Simulation summary

DFT (r2SCAN) predicts that La4O3N (Pm-3m) has an electrons per atom (filled shells, N 2p) of 3.9 and a band centre from the Fermi level (filled shells, N 2p) of -3.03 eV.